With MACE-MPA-0+D3(BJ) (machine-learned potential), we obtain for tetragonal bismuth(III) oxybromide an E_form of -1.46 eV per atom. In the lab, BiOBr (P4/nmm) shows a formation enthalpy of -297 kJ/mol.
Calculations on IrNi₃Ge₂Si₂ in #6 with r2SCAN meta-GGA (remark: doubtful: it includes the strain energy of another functional's geometry) yield an E_form of -0.42 eV per atom.
Calculations on In₄PAs₃ in #38 with DFT (PBEsol) yield an E_form of -0.19 eV per atom.
With DFT (PBE), we obtain for InGaAlAs₃ in #156 an E_form of -0.33 eV per atom.
Calculations on lanthanum scandium oxide in #11 with DFT (PBE) yield an E_form of -3.49 eV per atom.
Calculations on GaAlAs₂ in #8 with PET-MAD-S 1.6 (machine-learned potential) yield an E_form of -0.53 eV per atom.
With MACE-MPA-0 (machine-learned potential), we obtain for Pb₈C₆SnGe in #216 an E_form of 1.21 eV per atom.
With WC, we obtain for CdSiN2 in R3m (remark: doubtful: it includes the strain energy of another functional's geometry) an E_form of -0.16 eV per atom.
Calculations on Ta₂ReRu in #225 with DFT (PBEsol) (remark: doubtful: it includes the strain energy of another functional's geometry) yield an E_form of -0.34 eV per atom.
Calculations on Al₄As₃P in #215 with r2SCAN meta-GGA yield an E_form of -0.66 eV per atom.
With DFT (PBEsol), we obtain for ZnCdGa₄O₈ in #216 an E_form of -1.80 eV per atom.
Calculations on Sn₃Si₂Ge₃ in #8 with SCAN yield an E_form of 0.17 eV per atom.